DFT results

Crystal  Space group  Case  Theory  Result
Pd2AgSn  Fm-3m  Ni substituting for Pd, 6.25% Ni  DFT (r2SCAN)  density of electronic states g(E) within roughly 0.4 eV on either side of the Fermi level 0.363 states/eV per atom
PdNb6Ta5  Immm  -  MACE-MPA-0 (machine-learned potential)  bulk modulus 194 GPa
Hf4SiN2  Cmcm  -  DFT (r2SCAN)  density of electronic states g(E) within roughly 0.4 eV on either side of the Fermi level 0.347 states/eV per atom
Ni3Nb  -  (001)-oriented film, about 14 Å thick, with antimony in place of the outermost niobium  hybrid DFT (HSE06)  calculated E_gap 0.00 eV